First-principles data

[r2SCAN+rVV10] I1 N1 Sr2 [#194]: splitting of the top two valence bands = 0.00 eV
[r²SCAN] barium gold arsenide BaAu₂As₂ [#12]: Ba 5d projected DOS at the Fermi level (states/eV per Ba atom) = 0.12, Au 5d projected DOS at the Fermi level (states/eV per Au atom) = 0.050, As 4s projected DOS at the Fermi level (states/eV per As atom) = 0.029, As 4p projected DOS at the Fermi level (states/eV per As atom) = 0.23
[r²SCAN] strontium palladium silicide Sr₂Pd₂Si [#15]: volume-normalized absorption cross section of a small nanosphere in water (400–700 nm) = 28 μm²/μm³, volume-normalized absorption cross section of a small nanosphere in water (700–1350 nm) = 5.2 μm²/μm³
[r2SCAN+rVV10 shifted to the HSE06 gap] C16H14S4 [P21/c]: photon energy at which the direct absorption coefficient reaches 1 μm⁻¹ = 3.00 eV, computed absorption onset energy minus bandgap = 0.14 eV, photon energy at which the direct absorption coefficient reaches 10 μm⁻¹ = 3.53 eV, absorption coefficient at 589 nm from direct transitions = 0.00 per μm, theoretical maximum power conversion efficiency of a 0.5 μm thick solar cell from direct absorption = 4.4 %
[r²SCAN] C1 Cr2 Si2 Y1 [#123]: D(EF) = 0.43 per eV per atom
[r²SCAN] chromium iron germanide Cr₂Fe₃Ge₂ [#160]: net magnetization = 1.13 μ_B/atom
[r²SCAN] lanthanum zinc fluoride LaZnF₅ [#15]: effective mass of holes normal to the (100) plane = 0.78 m_e, c-axis hole mass mh,c = 1.6 m_e
[r²SCAN] lanthanum manganese copper phosphide La₂Mn₃Cu₉P₇ [#174]: single-crystal elastic constant C11 = 195 GPa, single-crystal elastic constant C12 = 71.7 GPa, single-crystal elastic constant C13 = 70.3 GPa, single-crystal elastic constant C33 = 206 GPa, single-crystal elastic constant C44 = 52.5 GPa
[r²SCAN] Nb2IrPd [P4/mmm]: bulk elastic modulus = 232 GPa
[r²SCAN] HfAuZn₁₁ intermetallic [#12]: interband part of Im ε(ω) at a photon energy of 0.5 eV = 81, interband part of Im ε(ω) at a photon energy of 0.75 eV = 61, interband part of Im ε(ω) at a photon energy of 1 eV = 44, interband part of Im ε(ω) at a photon energy of 1.25 eV = 30, interband part of Im ε(ω) at a photon energy of 1.5 eV = 26, interband part of Im ε(ω) at a photon energy of 2 eV = 27
[r²SCAN] SrMg₂Ni₉ intermetallic [#166]: magnetization = 0.28 T, spin polarization at EF = -53 %
[r²SCAN] Ba3SrSi2O8 [P-3m1]: density of states effective mass for electrons = 1.3 m_e, effective DOS Nc (T = 300 K) = 3.8e+19 cm⁻³, energy separation between the two lowest conduction bands = 0.00 eV, hole mass = 4.4 m_e, effective hole mass for density of states calculations = 8.9 m_e, effective density of states in the valence band at 300 K = 6.7e+20 cm⁻³
[r²SCAN] iron tin antimonide Fe₄SnSb₁₂ [#204]: shear elastic modulus = 48.2 GPa, tensile modulus = 118 GPa, Poisson's coefficient ν = 0.22, density = 7.57 g/cc, B = 71.5 GPa, universal anisotropy index A^U = 0.44
[r2SCAN+rVV10] cesium potassium hafnium selenide CsKHfSe₃ [#15]: nearest-neighbour Hf–Se distance = 2.48 Å, nearest-neighbour K–Se distance = 3.12 Å, nearest-neighbour Cs–Se distance = 3.64 Å
[r²SCAN] cerium actinium uranium nitride Ce₂Ac₃UN₆ [#12]: 2p-projected electron count per N site in the occupied bands = 3.8, mean energy of the filled nitrogen 2p states measured from the Fermi level = -2.96 eV
[r2SCAN+U] zinc nickel fluoride ZnNiF₅ [#15] (remark: elastically unstable): single-crystal elastic constant C11 = 165 GPa, single-crystal elastic constant C12 = 18.0 GPa, single-crystal elastic constant C13 = 52.6 GPa, single-crystal elastic constant C22 = 162 GPa, single-crystal elastic constant C23 = 62.0 GPa, single-crystal elastic constant C33 = 123 GPa
[r2SCAN+U shifted to the HSE06 gap] calcium magnesium nickel oxide CaMg₁₄NiO₁₆ [#123]: long-wavelength limit of the optical refractive index n∞ = 1.72, ε_inf = 2.95, real refractive index (589 nm) = 1.73, long-wavelength birefringence = 0.014, birefringence at 589 nm = 0.016, reciprocal dispersive power = 60
[r2SCAN+U shifted to the HSE06 gap] Cs3TlNi2F9 [P-3m1]: refractive index perpendicular to the c axis at 589 nm = 1.84, refractive index nc at 589 nm = 1.78
[r²SCAN] SrAg2PdF6 [P21/c]: effective mass of holes at 21° to the a-axis = 2.2 m_e, hole effective mass at 10° from [101] = 7.5 m_e, mh* along b = 19 m_e
[r²SCAN] NbWRh6 [P-6m2]: average volume per atom = 14.2 Å3/atom
[r²SCAN] Cs1 K2 O6 Rb2 Re1 [#12]: E_hull = 9 meV per atom, cohesive energy per atom = 4.17 eV/atom, density = 5.01 g/cc, heat of formation with spin-orbit effects included = -1.789 eV/atom
[r²SCAN] vanadium chromium phosphide VCrP₂ [#26]: average Bader volume of V = 9.7 Å³, average Bader volume of Cr = 9.9 Å³, average Bader volume of P = 18.5 Å³
[r²SCAN] CoIrPt₆ intermetallic [#139]: nearest-neighbour Co–Pt distance = 2.69 Å, nearest-neighbour Ir–Pt distance = 2.69 Å, smallest platinum–platinum separation d_min = 2.73 Å
[HSE] beryllium manganese fluoride Be₂MnF₆ [#15]: computed energy gap = 6.17 eV